DFT results

formula; case; functional; bond length from Cu to the ligand's ring N [Å]; bond length from Cu to the ligand's amine N [Å]; bond length from Cu to water [Å]
[Cu(C6H8N3O2)(H2O)] (solvent: water); "distorted trigonal planar, singlet, ligand bound by 1 amine N and 1 ring N, protonated at ring N; ligand, in any protonation state: L-histidinate"; B3LYP-D4/C-PCM with no outer waters; 1.959; 2.104; 2.034